First-principles data

Formula & Case & Theory & Remark & Result \\
\hline
a-InGaO (In:Ga = 2:1) & In atom (bonded to 7 O; to 6 O without the defect; 3.65 Å from the defect) at interstitial H (charge -1; as a hydroxyl; nearest metals In at 2.6 Å, In at 2.6 Å, In at 2.8 Å, In at 2.9 Å and In at 3.3 Å) & HSE06 on r²SCAN geometries & such values missed their lab check, which had only other elements; a learned potential made the glass; metals trap two of the electrons, and in HSE06 such forms are almost never as stable as charge +1 & quadrupole coupling C_Q of ¹¹⁵In -236 MHz \\
a-InZnO (In:Zn = 5:1) & In atom (bonded to 6 O; 3.78 Å from the defect) at an O vacancy (charge 0; the missing O was bonded to 4 In; nearest metals In at 1.9 Å, In at 1.9 Å, In at 2.3 Å, In at 2.4 Å and In at 3.8 Å) & r2SCAN meta-GGA & such values missed their lab check, which had only other elements; a learned potential made the glass; it may ionize in a larger cell; the sign means little, as η is near 1 & quadrupole coupling C_Q of ¹¹⁵In -156 MHz; field-gradient asymmetry η 0.90 \\
a-InZnO (In:Zn = 2:1) & In atom (bonded to 4 O and 1 H; to 5 O without the defect; 1.85 Å from the defect) at interstitial H (charge -1; as H on metal; nearest metals Zn at 1.7 Å, In at 1.9 Å, Zn at 2.8 Å, Zn at 3.0 Å and Zn at 3.4 Å) & LAK on r²SCAN geometries & such values missed their lab check, which had only other elements; a learned potential made the glass; usually not the lowest form at this charge; includes a lasting rearrangement of the glass & quadrupole coupling C_Q of ¹¹⁵In 197 MHz \\
amorphous In-Ga oxide (In:Ga = 1:5) & In atom (bonded to 6 O; 2.69 Å from the defect) at interstitial H (charge -1; as a hydroxyl; nearest metals Ga at 2.4 Å, Ga at 2.7 Å, In at 2.7 Å, Ga at 2.8 Å and In at 3.2 Å) & r2SCAN meta-GGA & such values missed their lab check, which had only other elements; a learned potential made the glass; it may ionize in a larger cell; metals trap two of the electrons, and in HSE06 such forms are almost never as stable as charge +1 & quadrupole coupling C_Q of ¹¹⁵In 199 MHz; field-gradient asymmetry η 0.46 \\
amorphous oxide with a metal composition of In:Ga:Zn = 3:1:1 & In atom (bonded to 4 O; to 5 O without the defect; 2.57 Å from the defect) at an O vacancy holding one H (charge +1; as H on metal; the missing O was bonded to 4 In; nearest metals In at 2.1 Å, In at 2.2 Å, In at 2.6 Å, In at 2.6 Å and In at 3.7 Å) & LAK on r²SCAN geometries & such values missed their lab check, which had only other elements; a learned potential made the glass & quadrupole coupling C_Q of ¹¹⁵In 273 MHz \\
a-InZnO (In:Zn = 1:3) & In atom (bonded to 5 O and 1 H; to 5 O without the defect; 2.22 Å from the defect) at interstitial H (charge -1; as H on metal; nearest metals Zn at 1.6 Å, Zn at 1.9 Å, In at 2.2 Å, Zn at 3.0 Å and Zn at 3.1 Å) & HSE06 on r²SCAN geometries & such values missed their lab check, which had only other elements; a learned potential made the glass; usually not the lowest form at this charge & quadrupole coupling C_Q of ¹¹⁵In 269 MHz \\
amorphous oxide with a metal composition of In:Ga:Zn = 2:1:2 & In atom (bonded to 5 O; 3.42 Å from the defect) at an O vacancy holding one H (charge +1; as H on metal; the missing O was bonded to 1 Ga and 3 Zn; nearest metals Zn at 2.0 Å, Zn at 2.2 Å, Ga at 2.3 Å, Zn at 2.7 Å and Zn at 3.3 Å) & r2SCAN meta-GGA & such values missed their lab check, which had only other elements; a learned potential made the glass & quadrupole coupling C_Q of ¹¹⁵In 159 MHz; field-gradient asymmetry η 0.37 \\
amorphous In2O3 & In atom (bonded to 5 O; 3.61 Å from the defect) at an O vacancy (charge 0; the missing O was bonded to 4 In; nearest metals In at 1.9 Å, In at 2.0 Å, In at 2.4 Å, In at 2.5 Å and In at 3.6 Å) & r2SCAN meta-GGA & such values missed their lab check, which had only other elements; a learned potential made the glass; it may ionize in a larger cell & quadrupole coupling C_Q of ¹¹⁵In 205 MHz; field-gradient asymmetry η 0.48 \\
a-InGaO (In:Ga = 1:1) & In atom (bonded to 6 O; 2.73 Å from the defect) at an O vacancy holding one H (charge -1; as H on metal; the missing O was bonded to 3 In and 1 Ga; nearest metals Ga at 1.7 Å, In at 2.0 Å, In at 2.4 Å, In at 2.7 Å and In at 2.9 Å) & LAK on r²SCAN geometries & such values missed their lab check, which had only other elements; a learned potential made the glass; the structure isn't a minimum in HSE06; it may ionize in a larger cell; metals trap two of the electrons, and in HSE06 such forms are almost never as stable as charge +1 & quadrupole coupling C_Q of ¹¹⁵In -196 MHz \\
amorphous oxide with a metal composition of In:Ga:Zn = 2:3:1 & In atom (bonded to 4 O at 2.04 to 2.17 Å), quenched sample no. 3, free of defects & r2SCAN meta-GGA & such values missed their lab check, which had only other elements; a learned potential made the glass & quadrupole coupling C_Q of ¹¹⁵In -355 MHz; field-gradient asymmetry η 0.31 \\
amorphous oxide with a metal composition of In:Ga:Zn = 5:1:3 & In atom (bonded to 6 O; 3.92 Å from the defect) at an O vacancy with one H 2.4 Å away (charge -1; as H on metal; the missing O was bonded to 2 In, 1 Ga and 1 Zn; the metals nearest to the vacant site are In at 1.5 Å, In at 1.8 Å, Zn at 2.6 Å, Ga at 2.9 Å and Zn at 3.7 Å) & HSE06 on r²SCAN geometries & such values missed their lab check, which had only other elements; a learned potential made the glass; it may ionize in a larger cell; metals trap two of the electrons, and in HSE06 such forms are almost never as stable as charge +1 & quadrupole coupling C_Q of ¹¹⁵In 122 MHz \\
amorphous oxide with a metal composition of In:Ga:Zn = 1:4:1 & In atom (bonded to 6 O; 3.56 Å from the defect) at an O vacancy (charge +2; the missing O was bonded to 1 Ga and 2 Zn; nearest metals Ga at 2.2 Å, Zn at 2.4 Å, Zn at 2.6 Å, Ga at 3.2 Å and Ga at 3.5 Å) & HSE06 on r²SCAN geometries & such values missed their lab check, which had only other elements; a learned potential made the glass; includes a lasting rearrangement of the glass & quadrupole coupling C_Q of ¹¹⁵In -165 MHz \\
a-InGaO (In:Ga = 3:1) & In atom (bonded to 5 O at 2.07 to 2.28 Å), quenched sample no. 6, free of defects & r2SCAN meta-GGA & such values missed their lab check, which had only other elements; a learned potential made the glass & quadrupole coupling C_Q of ¹¹⁵In -267 MHz; field-gradient asymmetry η 0.70 \\
a-InGaO (In:Ga = 1:2) & In atom (neighbours O at 2.04, 2.07, 2.13, 2.23, 2.33 and 2.59 Å; nearest metal Ga at 3.15 Å; 2.71 Å from the defect) at interstitial H (charge +1; as a hydroxyl; nearest metals Ga at 2.5 Å, Ga at 2.7 Å, Ga at 2.7 Å, In at 2.7 Å and Ga at 3.3 Å) & HSE06 on r²SCAN geometries & such values missed their lab check, which had only other elements; a learned potential made the glass; the sign means little, as η is near 1 & quadrupole coupling C_Q of ¹¹⁵In 403 MHz; field-gradient asymmetry η 0.95 \\
amorphous oxide with a metal composition of In:Ga:Zn = 1:1:2 & In atom (bonded to 6 O at 2.11 to 2.32 Å), quenched sample no. 7, free of defects & r2SCAN meta-GGA & such values missed their lab check, which had only other elements; a learned potential made the glass & quadrupole coupling C_Q of ¹¹⁵In 197 MHz; field-gradient asymmetry η 0.25 \\
amorphous oxide with a metal composition of In:Ga:Zn = 5:1:6 & In atom (bonded to 5 O; 3.72 Å from the defect) at an O vacancy holding one H (charge -1; as H on metal; the missing O was bonded to 2 In and 1 Ga; nearest metals Ga at 1.6 Å, In at 1.7 Å, In at 2.4 Å, Zn at 3.3 Å and Zn at 3.7 Å) & r2SCAN meta-GGA & such values missed their lab check, which had only other elements; a learned potential made the glass; it may ionize in a larger cell; metals trap two of the electrons, and in HSE06 such forms are almost never as stable as charge +1; the sign means little, as η is near 1 & quadrupole coupling C_Q of ¹¹⁵In 403 MHz; field-gradient asymmetry η 0.90 \\